DFT results

Within transition-state theory on rev-vdW-DF2//r2SCAN+rVV10, the etch step (*O)3SiF + HF(g) → (*O)2SiF2 + *OH (HF breaking the Si-O back bond; biaxially strained by +4%) on α-cristobalite SiO2(101) slab terminated by 4.9 single Si–OH groups per nm² of surface (1.76 nm² cell) (remark: r2SCAN+rVV10 missed its lab check on barriers; a higher saddle may lie on the way) is found to have a log10 of the reaction rate per free site in s⁻¹ from the gas phase at 1 Torr and 250 °C of -4.9, a log10 of the reaction rate per free site in s⁻¹ from the gas phase at 1 Torr and 600 °C of -1.9, a common logarithm of the rate coefficient in s⁻¹ for crossing the barrier from the adsorbed state at 25 °C of -11.8, a common logarithm of the rate coefficient in s⁻¹ for crossing the barrier from the adsorbed state at 250 °C of -1.3 and a common logarithm of the rate coefficient in s⁻¹ for crossing the barrier from the adsorbed state at 600 °C of 4.3.
Within transition-state theory on r2SCAN+rVV10, the reaction SiCl4(g) → SiCl3* + Cl* (dissociative adsorption; SiCl3 goes to the Ge rest atom and Cl to the Ge adatom) at an adatom and the nearest rest atom (bare Ge and bare Ge) on clean Ge(111)-(2×2) adatom reconstruction (1.66 nm² cell) (remark: this method missed its lab check on barriers) is found to have a log10 of the reaction rate per free site in s⁻¹ from the gas at 1 Torr and 300 °C of -0.5, a log10 of the reaction rate per free site in s⁻¹ from the gas at 1 Torr and 400 °C of -0.2, a log10 of the reaction rate per free site in s⁻¹ from the gas at 1 Torr and 500 °C of 0.0, a log10 of the rate coefficient in s⁻¹ for crossing the barrier out of the adsorbed state at 300 °C of 6.5, a log10 of the rate coefficient in s⁻¹ for crossing the barrier out of the adsorbed state at 400 °C of 7.3 and a log10 of the rate coefficient in s⁻¹ for crossing the barrier out of the adsorbed state at 500 °C of 7.8.
The etch step ClF(g) → Cl (on the site's own Si) + F (on the site's own Si), with the surface's Si-Si (the named bond) and Si-F parted, and Si-F formed (the first reaction of ClF near the Si-Si back bond of (*Si)3SiF) on (111) surface of silicon with one F atop every top-layer Si atom (1.15 nm² cell) was studied in transition-state theory on HSE06-D3(BJ)//r2SCAN+rVV10 with a ωB97M-V cluster correction (remark: r2SCAN+rVV10 missed its lab check on barriers; another bond may react more easily), where its log10 of the reaction rate per free site (s⁻¹) from the gas at 1 Torr and 25 °C equals -12.4, its log10 of the reaction rate per free site (s⁻¹) from the gas at 1 Torr and 250 °C equals -5.7 and its log10 of the reaction rate per free site (s⁻¹) from the gas at 1 Torr and 600 °C equals -2.0.
The reaction N-SiH2(NEt2)* + N2H4 → N-SiH2(NHNH2)* + HNEt2 (co-reactant's ligand exchange; following N-H* + SiH2(NEt2)2 → N-SiH2(NEt2)* + HNEt2; the grafted Si is bonded to one NH of the surface) on β-Si3N4(0001) with 6.0 NH2 and 6.0 NH per nm² (1.50 nm² cell) was studied in transition-state theory on rev-vdW-DF2//r2SCAN+rVV10 (remark: r2SCAN+rVV10 missed its lab check on barriers), where its log10 of the reaction rate per free site (s⁻¹) from the gas phase at 1 Torr and 100 °C equals -10.3, its log10 of the reaction rate per free site (s⁻¹) from the gas phase at 1 Torr and 200 °C equals -7.8, its log10 of the reaction rate per free site (s⁻¹) from the gas phase at 1 Torr and 300 °C equals -6.1, its log10 of the reaction rate per free site (s⁻¹) from the gas phase at 1 Torr and 400 °C equals -4.9, its common logarithm of the rate coefficient in s⁻¹ for reaction from the adsorbed state at T = 100 °C equals -4.4 and its common logarithm of the rate coefficient in s⁻¹ for reaction from the adsorbed state at T = 200 °C equals -0.9.